Simulation summary

We ran DFT-HSE06 on a Ga vacancy near the interface of Al2O3 on GaN(0001) (d = 4.2 Å from interface 2 into GaN, (000-1) N-face of GaN abutting Al2O3, NN: 4 N) (remark: one site in one model; a metastable level; the defect moves or rebonds away from this site; includes a wider rearrangement of the stack; not converged with the cell's size; this method missed its lab check; includes rebonding) and found that its vertical level above valence band of GaN (charge +3 to +2) is 2.41 eV, its relaxation energy after the vertical transition (charge +3 to +2) is 1.13 eV, its vertical level above valence band of GaN (charge +2 to +3) is 0.19 eV, its relaxation energy after the vertical transition (charge +2 to +3) is 1.09 eV and its mass-weighted displacement ΔQ between the charge states (+3/+2) is 4.3 amu^½ Å. When interstitial H at the interfaces of SiO2 on both polar surfaces of GaN (depth 2.2 Å in GaN from interface 2 (N-polar (000-1) GaN/SiO2), q = +1: bonded to 1 N, q = -1: bonded to 3 Ga) is calculated with DFT-HSE06 (remark: one site in one model; a metastable level; this method missed its lab check; includes rebonding), the vertical level above valence band of GaN (charge 0 to -1) is 2.84 eV, the relaxation energy after the vertical transition (charge 0 to -1) is 1.15 eV, the vertical level above valence band of GaN (charge -1 to 0) is 0.83 eV, the relaxation energy after the vertical transition (charge -1 to 0) is 0.86 eV and the mass-weighted displacement ΔQ between the charge states (0/-1) is 2.3 amu^½ Å.